DFT results

Crystal & Case & Method & Remark & O-N bond length [Å] & Highest harmonic wavenumber of the defect's atoms, with the host held [cm-1] & Bader charge of that O [e] & Bader charge of that N [e] \\
\hline
one N atom replacing one O atom in amorphous Ga-Zn oxide (Ga:Zn atomic ratio 1:2) & charge +1, as N bonded to an O, with O bonded to Zn at 1.98 Å, Zn at 2.02 Å, Zn at 2.18 Å, and N bonded to Ga at 1.86 Å, Zn at 1.96 Å, Zn at 1.96 Å & DFT-r2SCAN & a learned potential made the glass & 1.562 & 800 & -0.91 & -0.95 \\